Q: What does hybrid DFT (HSE06) give for a (11-20) slab of zinc germanium dinitride (R3m) (8.0-Å-thick slab)?
A: The electron affinity is 4.7 eV.

Q: What does PBEsol+DMFT give for Fe replacing Cu (site 2 of 2) in β-copper(II) orthovanadate (sublattice concentration 1/6) (remark: not the ground state)?
A: The largest lasting moment of a d shell in the paramagnet is 3.689 μB and the largest instantaneous moment of a d shell is 3.734 μB.

Task: estimate the MACE-MPA-0 (machine-learned potential) result for Mn3V6TiZr2 (Immm).
Answer: bulk modulus 157 GPa

Q: What does DFT (r2SCAN) give for a neutral Ni vacancy in Al7Ni (Fm-3m) (64-atom simulation cell, Al-rich chemical potentials)?
A: The formation energy is 0.5 eV.